{"formula": "reduced-density amorphous InGaZnO4 (ρ = 5.24 g cm⁻³)", "case": "O atom (neighbours Ga at 1.90 Å (which has 4 O), Ga at 1.93 Å (5 O), In at 2.06 Å (4 O); 2.32 Å from the defect) at an O vacancy (charge +2; the missing O was bonded to 1 In, 1 Ga and 1 Zn; nearest metals Ga at 2.1 Å, In at 2.4 Å, Zn at 2.4 Å, Zn at 2.8 Å and In at 3.2 Å), convolved with a 1 eV broadening function, energies calibrated on the observed peak of ZnO", "xc": "LAK with a full core hole on r2SCAN geometries", "remark": "such values missed their lab check; a learned potential made the glass", "onset of the O K-edge absorption (where the cross-section reaches 0.25 Mb) [eV]": 531.94, "centroid of the O K-edge absorption (over 528 to 548 eV) [eV]": 538.40, "peak energy of the O K-edge absorption (the only peak) [eV]": 536.3}